MS-PBEl predicts that Ni3Si4 (C2/m) has a density of states within about 0.4 eV of the Fermi level of 0.309 states/eV per atom.
DFT (PBEsol) predicts that Ge2 Ru2 Y1 (I4/mmm, No. 139) has a density of states within about 0.2 eV of the Fermi level of 0.562 states/eV per atom.
SCAN+rVV10 gives Zn_{Al} in ordered Hf0.5Ti0.5Al2 (F-43m, No. 216) (1 out of 32) (remark: doubtful: it includes the strain energy of another functional's geometry) a substitution energy of -0.3 eV.
DFT (r2SCAN) predicts that Va_{C}[0] in C1 In1 Nb1 Ta1 (P-6m2, No. 187) (32 atoms/cell) has a density of states within about 0.4 eV of the Fermi level of 0.425 states/eV per atom.
PET-OMat-S (machine-learned potential) gives Cu3 Pd8 (C2/m, No. 12) (remark: without LO-TO splitting) a highest zone-center phonon of 214 cm⁻¹.
r²SCAN+rVV10 gives C_{i}[0] in Al4 Co1 Ti1 (Amm2, No. 38) (36 atoms/cell) a density of states within about 0.4 eV of the Fermi level of 0.509 states/eV per atom.
DFT (PBEsol) predicts that the Ni2 Sc1 Zr1 (110) surface (Fm-3m, No. 225) (t_film = 11.1 Å) has a surface energy of 1.5 J/m².
OFR2 gives Ca2 Cu1 P3 Pt7 (I-4m2, No. 119) a density of states within about 0.4 eV of the Fermi level of 0.441 states/eV per atom.
MS2 predicts that Cr substituting for Ge (site 1 of 2) in SnGe2Si3N8 (Pm) (1 in 4) has a calculated widest gap near the Fermi level of 1.581 eV and a calculated gap between filled and empty levels of 1.581 eV.
DFT (PBEsol) gives Au4 Ca2 Ga4 La1 Sr1 (C2/m, No. 12) a volume of 22 Å³ per atom.
optB88-vdW predicts that Ta substituting for W in WAs2 (C2/m) (16.7% Ta) has a density of states within about 0.4 eV of the Fermi level of 0.434 states/eV per atom.
PET-OMat-S (machine-learned potential) predicts that Ti_{V} (14-fold site) in Fe3 Ru3 V2 (R3m, No. 160) (1 out of 8) has a substitution energy of -0.6 eV.